{"formula": "Ga₆Sr₅O₁₄", "sg": "P2₁/c", "xc": "hybrid DFT (HSE06)", "calculated minimum direct energy gap [eV]": 4.76, "calculated band-gap energy (incl. SOC) [eV]": 4.76}
{"formula": "AlHg₂CuTe₄", "sg": "Pmn2₁", "xc": "r²SCAN+rVV10", "bulk modulus [GPa]": 49}
{"formula": "TiNdLiO₄", "sg": "P4/nmm", "xc": "DFT (r2SCAN)", "remark": "with most of the surface rearranged", "Wulff shape elongation": 1, "Wulff shape flatness": 1.13, "fractional area of the dominant set of symmetry-equivalent faces on the Wulff polyhedron [%]": 52, "area-weighted mean surface energy from the Wulff construction [J m⁻²]": 1.05, "ΔEf (5 nm particle) [eV/atom]": -3.186, "sphericity of the Wulff shape": 0.92}
{"formula": "HfTaC2", "sg": "I41/amd", "xc": "DFT (r2SCAN)", "E_f [eV/atom]": -0.92}
{"formula": "Rh₂SrB₂", "sg": "Fddd", "case": "temperature: 1600", "xc": "PET-MAD corrected by r²SCAN, by classical dynamics", "linear thermal expansivity α averaged over 300–1600 K in molecular dynamics with a DFT-corrected ML force field [ppm/K]": 10.0}
{"formula": "As2Se2S", "sg": "C2/m", "xc": "the study of doping limits (r²SCAN+rVV10, against HSE06's band edges)", "p-type doping limit relative to the valence band maximum [eV]": -0.04}
{"formula": "B20 NiSi", "sg": "P213", "case": "interstitial O", "xc": "DFT (r2SCAN)", "remark": "with the framework broken", "binding energy Eb of one inserted O atom [eV]": 0.83}
{"formula": "Ba3CaZr4O12", "sg": "I4mm", "xc": "hybrid DFT (HSE06)", "calculated band gap Eg [eV]": 4.77}
{"formula": "Nd3Mg4Ga4", "sg": "Immm", "case": "(100) surface", "xc": "DFT (r2SCAN)", "non-dissociative H₂ adsorption energy with the r2SCAN functional [eV]": -0.17}
{"formula": "Fe₂Y₂B₂C", "sg": "C2/m", "xc": "DFT (r2SCAN)", "elastic shear modulus [GPa]": 81, "Young's modulus (Y) [GPa]": 202}
{"formula": "Hf₃Li₄S₈", "sg": "R3̄m", "xc": "hybrid DFT (HSE06)", "calculated minimum direct energy gap [eV]": 2.13}
{"formula": "La3AgSn3", "sg": "Cmcm", "case": "(114) surface", "xc": "DFT (r2SCAN)", "surface energy σ [J m⁻²]": 0.74}